Calculated properties

Rb4Cd5O7 in C2/c
functional: HSE06
calculated energy band gap: 2.02 eV

Sr2GaTaO6 in I4/m
functional: DD-r2SCANH with spin-orbit coupling
calculated energy band gap: 6.63 eV

Li3(CN2)(OCN) in P3m1
functional: HSE06
calculated energy band gap: 4.20 eV

BaAu2O4 in I4_1/a
functional: DD-r2SCANH with spin-orbit coupling
calculated energy band gap: 3.26 eV

KP2N3F2 in Pmn21
functional: HSE06
calculated energy band gap: 6.33 eV

Co2UO6 in P-31m
functional: DD-r2SCANH with spin-orbit coupling
calculated energy band gap: 1.70 eV

NaAg2BiO4 in P2/c
functional: HSE06
calculated energy band gap: 0.94 eV

AgAuAl2Te4 in I-4
functional: DD-r2SCANH with spin-orbit coupling
calculated energy band gap: 1.55 eV

NaNbN2 in R-3m
functional: r2SCANh
calculated energy band gap: 1.92 eV

P4O6 in P21/m
functional: HSE06
calculated energy band gap: 4.82 eV

vacancy-ordered double perovskite Cs2SnBr6 in Fm-3m
functional: HSE06
calculated energy band gap: 2.36 eV

Hg2SbF7 in C2/m
functional: HSE06
calculated energy band gap: 3.57 eV

Ba3Pb5S8 in Pmm2
functional: DD-r2SCANH with spin-orbit coupling
calculated energy band gap: 1.70 eV

BaICl in Pnma
functional: HSE06
calculated energy band gap: 4.65 eV

RbBaIrH6 in F-43m
functional: r2SCAN
calculated energy band gap: 3.28 eV

K2LiOCl in P4/mmm
functional: HSE06
calculated energy band gap: 3.73 eV

RbK3Nb3SbO12 in R-3m
functional: PBE0
calculated energy band gap: 5.61 eV

MgZr2N3 in C2/c
functional: r2SCAN
calculated energy band gap: 0.00 eV

Rb2SbF5 in Cmcm
functional: HSE06
calculated energy band gap: 6.12 eV

ThH2Br2 in P-3m1
functional: HSE06
calculated energy band gap: 3.67 eV

Cs2PdI2Cl4 in I4/mmm
functional: HSE06
calculated energy band gap: 1.68 eV

KNa2TaS4 in P-42_1c
functional: HSE06
calculated energy band gap: 3.35 eV

O-form P2O5
functional: r2SCAN
calculated energy band gap: 6.42 eV
measured: P2O5 (amorphous): optical gap 8.6 eV (UV absorption edge)

Rb2TlAgF6 in Fm-3m
functional: HSE06
calculated energy band gap: 2.53 eV